First-principles data

| crystal | space group | case | functional | result |
|---|---|---|---|---|
| ordered KTe₀.₅S₁.₅(010) surface | P2₁/c, #14 | - | r2SCAN+rVV10 | surface formation energy 0.3 J m-2 |
| Mo₇Ti(001) surface | P4/mmm, #123 | sites: 1 | RPA, on RPBE's structures | ΔE_H* (RPA) -0.76 eV |
| AlCo₄Mn₃ | I4/mmm, #139 | - | DFT-r2SCAN | bulk modulus 202 GPa |
| ordered InAs₀.₇₅P₀.₂₅ | Pmm2, #25 | - | hybrid HSE06, Reuss's bound at 300 K | Reuss bulk modulus BR at 300 K (HSE06) 59.4 GPa |